Within a learned potential, on slabs that it relaxed and DFT didn't, Sc$_3$Ga$_5$O$_{12}$ (Ia$\bar{3}$d) is found to have a mean surface energy of the equilibrium shape, from slabs that a learned potential relaxed and DFT didn't of 1.70 J/m², a share of the equilibrium shape on its main form of face, from slabs that a learned potential relaxed and DFT didn't of 78 %, a flatness of the equilibrium shape, from slabs that a learned potential relaxed and DFT didn't of 1, an elongation of the equilibrium shape, from slabs that a learned potential relaxed and DFT didn't of 1 and a sphericity of the equilibrium shape, from slabs that a learned potential relaxed and DFT didn't of 0.96.
Within a learned potential, on slabs that it relaxed and DFT didn't, Hg$_{17}$Te$_2$ (P$\bar{3}$m1) is found to have a mean surface energy of the equilibrium shape, from slabs that a learned potential relaxed and DFT didn't of 0.30 J/m², a share of the equilibrium shape on its main form of face, from slabs that a learned potential relaxed and DFT didn't of 53 %, a flatness of the equilibrium shape, from slabs that a learned potential relaxed and DFT didn't of 2.33, an elongation of the equilibrium shape, from slabs that a learned potential relaxed and DFT didn't of 1 and a sphericity of the equilibrium shape, from slabs that a learned potential relaxed and DFT didn't of 0.81.
Within a learned potential, on slabs that it relaxed and DFT didn't, Cu₂TbTl (Fm3̄m, cubic) (face: (1 0 0)) is found to have a mean surface energy of the equilibrium shape, from slabs that a learned potential relaxed and DFT didn't of 1.48 J/m², a share of the equilibrium shape on its main form of face, from slabs that a learned potential relaxed and DFT didn't of 25 %, a flatness of the equilibrium shape, from slabs that a learned potential relaxed and DFT didn't of 1, an elongation of the equilibrium shape, from slabs that a learned potential relaxed and DFT didn't of 1, a sphericity of the equilibrium shape, from slabs that a learned potential relaxed and DFT didn't of 0.99 and a share of the equilibrium shape on {100}, from slabs that a learned potential relaxed and DFT didn't of 8 %.
Sr$_6$Zn$_3$Ga$_2$Ge$_2$Se$_{16}$ (I2$_1$3) was studied in a learned potential, on slabs that it relaxed and DFT didn't, where its mean surface energy of the equilibrium shape, from slabs that a learned potential relaxed and DFT didn't equals 0.61 J/m², its share of the equilibrium shape on its main form of face, from slabs that a learned potential relaxed and DFT didn't equals 42 %, its flatness of the equilibrium shape, from slabs that a learned potential relaxed and DFT didn't equals 1, its elongation of the equilibrium shape, from slabs that a learned potential relaxed and DFT didn't equals 1 and its sphericity of the equilibrium shape, from slabs that a learned potential relaxed and DFT didn't equals 0.96.
Within a learned potential, on slabs that it relaxed and DFT didn't, TaSiSb (P4/nmm) is found to have a mean surface energy of the equilibrium shape, from slabs that a learned potential relaxed and DFT didn't of 1.66 J/m², a share of the equilibrium shape on its main form of face, from slabs that a learned potential relaxed and DFT didn't of 27 %, a flatness of the equilibrium shape, from slabs that a learned potential relaxed and DFT didn't of 1.51, an elongation of the equilibrium shape, from slabs that a learned potential relaxed and DFT didn't of 1 and a sphericity of the equilibrium shape, from slabs that a learned potential relaxed and DFT didn't of 0.93.
Na$_4$Pt$_3$Bi$_2$ (P$\bar{6}$2m) (face: (0 0 1)) was studied in a learned potential, on slabs that it relaxed and DFT didn't, where its mean surface energy of the equilibrium shape, from slabs that a learned potential relaxed and DFT didn't equals 0.70 J/m², its share of the equilibrium shape on its main form of face, from slabs that a learned potential relaxed and DFT didn't equals 31 %, its flatness of the equilibrium shape, from slabs that a learned potential relaxed and DFT didn't equals 1.14, its elongation of the equilibrium shape, from slabs that a learned potential relaxed and DFT didn't equals 1, its sphericity of the equilibrium shape, from slabs that a learned potential relaxed and DFT didn't equals 0.96 and its share of the equilibrium shape on {001}, from slabs that a learned potential relaxed and DFT didn't equals 12 %.
Mn$_8$Fe$_6$Si$_4$Bi$_5$ (Cmmm) was studied in a learned potential, on slabs that it relaxed and DFT didn't, where its mean surface energy of the equilibrium shape, from slabs that a learned potential relaxed and DFT didn't equals 0.92 J/m², its share of the equilibrium shape on its main form of face, from slabs that a learned potential relaxed and DFT didn't equals 32 %, its flatness of the equilibrium shape, from slabs that a learned potential relaxed and DFT didn't equals 1.07, its elongation of the equilibrium shape, from slabs that a learned potential relaxed and DFT didn't equals 1.38 and its sphericity of the equilibrium shape, from slabs that a learned potential relaxed and DFT didn't equals 0.90.
Ti$_4$V$_5$ (I4/mmm) (face: (0 0 1)) was studied in a learned potential, on slabs that it relaxed and DFT didn't, where its mean surface energy of the equilibrium shape, from slabs that a learned potential relaxed and DFT didn't equals 2.29 J/m², its share of the equilibrium shape on its main form of face, from slabs that a learned potential relaxed and DFT didn't equals 15 %, its flatness of the equilibrium shape, from slabs that a learned potential relaxed and DFT didn't equals 1, its elongation of the equilibrium shape, from slabs that a learned potential relaxed and DFT didn't equals 1.12, its sphericity of the equilibrium shape, from slabs that a learned potential relaxed and DFT didn't equals 0.98 and its share of the equilibrium shape on {001}, from slabs that a learned potential relaxed and DFT didn't equals 4 %.
Within a learned potential, on slabs that it relaxed and DFT didn't, Cs$_3$Ga$_{13}$As$_{10}$ (Pm$\bar{3}$) is found to have a mean surface energy of the equilibrium shape, from slabs that a learned potential relaxed and DFT didn't of 0.63 J/m², a share of the equilibrium shape on its main form of face, from slabs that a learned potential relaxed and DFT didn't of 48 %, a flatness of the equilibrium shape, from slabs that a learned potential relaxed and DFT didn't of 1, an elongation of the equilibrium shape, from slabs that a learned potential relaxed and DFT didn't of 1 and a sphericity of the equilibrium shape, from slabs that a learned potential relaxed and DFT didn't of 0.98.
Mo$_3$Sb (Pm$\bar{3}$n) was studied in a learned potential, on slabs that it relaxed and DFT didn't, where its mean surface energy of the equilibrium shape, from slabs that a learned potential relaxed and DFT didn't equals 2.31 J/m², its share of the equilibrium shape on its main form of face, from slabs that a learned potential relaxed and DFT didn't equals 42 %, its flatness of the equilibrium shape, from slabs that a learned potential relaxed and DFT didn't equals 1, its elongation of the equilibrium shape, from slabs that a learned potential relaxed and DFT didn't equals 1 and its sphericity of the equilibrium shape, from slabs that a learned potential relaxed and DFT didn't equals 0.98.
Within a learned potential, on slabs that it relaxed and DFT didn't, CaY$_2$AlO$_5$Cl (P4/nmm) is found to have a mean surface energy of the equilibrium shape, from slabs that a learned potential relaxed and DFT didn't of 0.40 J/m², a share of the equilibrium shape on its main form of face, from slabs that a learned potential relaxed and DFT didn't of 75 %, a flatness of the equilibrium shape, from slabs that a learned potential relaxed and DFT didn't of 6.38, an elongation of the equilibrium shape, from slabs that a learned potential relaxed and DFT didn't of 1 and a sphericity of the equilibrium shape, from slabs that a learned potential relaxed and DFT didn't of 0.55.
Within a learned potential, on slabs that it relaxed and DFT didn't, CaB2O4 (Pbcn) is found to have a mean surface energy of the equilibrium shape, from slabs that a learned potential relaxed and DFT didn't of 0.78 J/m², a share of the equilibrium shape on its main form of face, from slabs that a learned potential relaxed and DFT didn't of 33 %, a flatness of the equilibrium shape, from slabs that a learned potential relaxed and DFT didn't of 1.63, an elongation of the equilibrium shape, from slabs that a learned potential relaxed and DFT didn't of 1.15 and a sphericity of the equilibrium shape, from slabs that a learned potential relaxed and DFT didn't of 0.87.
KCa2PdSbO6 (C2/c) was studied in a learned potential, on slabs that it relaxed and DFT didn't, where its mean surface energy of the equilibrium shape, from slabs that a learned potential relaxed and DFT didn't equals 0.99 J/m², its share of the equilibrium shape on its main form of face, from slabs that a learned potential relaxed and DFT didn't equals 42 %, its flatness of the equilibrium shape, from slabs that a learned potential relaxed and DFT didn't equals 1.12, its elongation of the equilibrium shape, from slabs that a learned potential relaxed and DFT didn't equals 1.38 and its sphericity of the equilibrium shape, from slabs that a learned potential relaxed and DFT didn't equals 0.91.
Within a learned potential, on slabs that it relaxed and DFT didn't, NaMn$_4$B$_4$ (P4$_2$/n) is found to have a mean surface energy of the equilibrium shape, from slabs that a learned potential relaxed and DFT didn't of 2.00 J/m², a share of the equilibrium shape on its main form of face, from slabs that a learned potential relaxed and DFT didn't of 28 %, a flatness of the equilibrium shape, from slabs that a learned potential relaxed and DFT didn't of 1, an elongation of the equilibrium shape, from slabs that a learned potential relaxed and DFT didn't of 1.42 and a sphericity of the equilibrium shape, from slabs that a learned potential relaxed and DFT didn't of 0.94.
SrBi$_2$O$_4$ (P4$_2$/mbc) was studied in a learned potential, on slabs that it relaxed and DFT didn't, where its mean surface energy of the equilibrium shape, from slabs that a learned potential relaxed and DFT didn't equals 0.48 J/m², its share of the equilibrium shape on its main form of face, from slabs that a learned potential relaxed and DFT didn't equals 31 %, its flatness of the equilibrium shape, from slabs that a learned potential relaxed and DFT didn't equals 1, its elongation of the equilibrium shape, from slabs that a learned potential relaxed and DFT didn't equals 1.2 and its sphericity of the equilibrium shape, from slabs that a learned potential relaxed and DFT didn't equals 0.95.
Within a learned potential, on slabs that it relaxed and DFT didn't, Zr$_3$In$_2$N$_2$ (P$\bar{3}$m1) is found to have a mean surface energy of the equilibrium shape, from slabs that a learned potential relaxed and DFT didn't of 1.23 J/m², a share of the equilibrium shape on its main form of face, from slabs that a learned potential relaxed and DFT didn't of 42 %, a flatness of the equilibrium shape, from slabs that a learned potential relaxed and DFT didn't of 1.78, an elongation of the equilibrium shape, from slabs that a learned potential relaxed and DFT didn't of 1 and a sphericity of the equilibrium shape, from slabs that a learned potential relaxed and DFT didn't of 0.85.